When Rb$_2$TeBrCl$_5$ in No. 107 is calculated with MACE-MPA-0 (machine-learned potential), the Γ-point frequency of the computational cell's topmost phonon branch is 259.0 1/cm. We ran SevenNet-l3i5 (machine-learned potential) on CoCuAl$_3$ in No. 156 and found that its C$_{44}$ is 47.10 GPa. When the (010) surface of VCoSi in No. 62 (t$_{film}$ = 7.0 Å) is calculated with r²SCAN (remark: doubtful: it includes the strain energy of another functional's geometry), the surface formation energy is 3.2 J m-2. When a (001) film of Ba2IrO4 (about 13 Å thick (on the ordered crystal's own axes)) is calculated with DFT-LDA, the unit-cell parameter a is 3.962 Å, the ⟨d$_{NN}$⟩ is 2.189 Å and the vertical distance between the top and bottom atoms is 10.58 Å. When the (100) surface of orthorhombic ZnGeN$_2$ in No. 33 (t$_{film}$ = 5.5 Å) is calculated with GGA-PBE, the valence band maximum below the vacuum level is 5.7 eV. When NbTaMo$_2$ in No. 225 is calculated with PET-OMAD-S (machine-learned potential), the mean atomic volume is 16 Å^3/atom. When the Va$_\text{Na}^{0}$ defect (next to 1 Bi, 7 Na and 3 Sb) in Na$_6$SbBi in No. 187 (24-atom supercell) is calculated with GGA-PBEsol (remark: doubtful), the cell spin magnetic moment is 0.252 μB and the largest local spin magnetic moment μ$_{spin}$ is 0.018 μB. When the (010) surface of Si$_2$P$_2$S in No. 36 (t$_{film}$ = 9.4 Å) is calculated with GGA-PBEsol, the electron affinity is 4.4 eV. When Sb substituting for Si (next to 1 Pd, 5 Pt and 2 Si) in Pt3PdGeSi3 in Pm (1 in 12) is calculated with GGA-PBE (remark: doubtful: it includes the strain energy of another functional's geometry), the energy of substitution is 1.3 eV. We ran PBE+D3 on the Va$_\text{Te}^{0}$ defect (site 2 of 2) in In$_4$Te$_2$SeS in No. 156 (32-atom supercell) and found that its calculated largest energy gap near the Fermi level is 0.210 eV and its calculated energy of the lowest unoccupied state relative to the highest occupied state is 0.210 eV. When the O$_\text{F}$ defect (1-fold site) in a sheet of VF$_4$ (x_O = 6.25%) is calculated with DFT-LDA, the electron affinity is 7.3 eV. When the (11$\bar{2}$0) surface of ScAl$_2$P$_3$ in No. 187 (t$_{film}$ = 5.4 Å) is calculated with GGA-PBE, the surface formation energy is 1.0 J m-2. We ran GGA-PBEsol on the (010) surface of TiVO$_4$ in No. 65 (t$_{film}$ = 13.0 Å) and found that its DOS within ~0.2 eV of E$_F$ is 0.373 states/eV per atom, its degree of spin polarisation around E$_F$ is 99.64 % and its largest local spin magnetic moment μ$_{spin}$ is 0.799 μB. We ran GGA-PBE on the (11$\bar{2}$0) surface of In$_2$PAs in No. 160 (t$_{film}$ = 8.6 Å) and found that its ⟨d$_{NN}$⟩ is 2.584 Å, its distance between the top and bottom atomic planes of the slab is 7.170 Å and its minimum interatomic distance is 2.550 Å. When the (110) surface of orthorhombic tridymite (SiO2) in C2221 (4.4 Å film) is calculated with HSE06@PBE, the calculated band-gap energy is 7.3 eV. As measured, bulk SiO2 (amorphous, fused silica) has a band gap of 9.0 eV (298 K). When GaBP2 in R3m is calculated with GGA-PBE, the mean atomic volume is 16 Å^3/atom. We ran WC on the Mo$_\text{Nb}$ defect in K$_2$NbBiO$_6$ in No. 225 (1 out of 4) (remark: doubtful: it includes the strain energy of another functional's geometry) and found that its energy of substitution is 1.6 eV. We ran GGA-PBE on α′-Ag$_3$In in No. 221 and found that its DOS within ~0.2 eV of E$_F$ is 0.308 states/eV per atom and its mean carrier speed at the Fermi energy is 12.22 10⁵ m/s. When the C$_\text{S}^{0}$ defect in Nb$_2$SC MAX phase (32-atom supercell) is calculated with GGA-PBEsol, the DOS within ~0.4 eV of E$_F$ is 0.410 states/eV per atom. When HfZrS$_4$ in No. 7 is calculated with r²SCAN, the ε$_s$ is 22. When InScAlN$_3$ in No. 44 is calculated with GGA-PBE, the mean atomic volume is 11 Å^3/atom. We ran PET-OMAD-S (machine-learned potential) on the (0001) surface of hcp Pd in P63/mmc (4.6 Å film) and found that its surface formation energy is 1.5 J m-2. In the lab, Pd (fcc, Fm-3m) shows a mean surface energy of 2.1 J/m². When Pd$_4$Si$_3$Ge in No. 6 is calculated with GGA-PBE (remark: doubtful: it includes the strain energy of another functional's geometry), the enthalpy of mixing ΔH$_{mix}$ from the Pnma end members PdGe and PdSi is 5.786 meV atom⁻¹. When the (100) surface of ThCoSi$_3$ in No. 107 (t$_{film}$ = 6.2 Å) is calculated with r²SCAN+rVV10, the work function φ is 4.0 eV.